crystal & case & method & remark & core-level O 1s binding-energy shift (relative to its element's mean in the defect-free film, mean over 32 sites) [eV] & core-level O 1s binding-energy shift (relative to its element's mean in the defect-free film, lowest of 32 sites) [eV] & core-level O 1s binding-energy shift (relative to its element's mean in the defect-free film, highest of 32 sites) [eV] & core-level O 1s binding-energy shift (relative to its element's mean in the defect-free film, mean over the 4 sites where it's bonded to 2 In and 1 Ga) [eV] & core-level O 1s binding-energy shift (relative to its element's mean in the defect-free film, mean over the 3 sites where it's bonded to 2 In and 2 Zn) [eV] & core-level O 1s binding-energy shift (relative to its element's mean in the defect-free film, mean over the 6 sites where it's bonded to 1 In and 2 Ga) [eV] \\
\hline
a-InGaZnO4 (cooling rate 270 K/ps) & O atom (of those within 4 Å) whose 1s level changes most at an O vacancy (charge +2) & HSE06 ΔSCF on r2SCAN geometries & not checked against measurements; a learned potential made the glass; without the cell's charged background, about 0.2 eV higher per unit of positive charge; some sites aren't minima in HSE06; some sites include a lasting rearrangement of the glass & 0.62 & -1.00 & 1.47 & 0.00 & 0.32 & 1.21 \\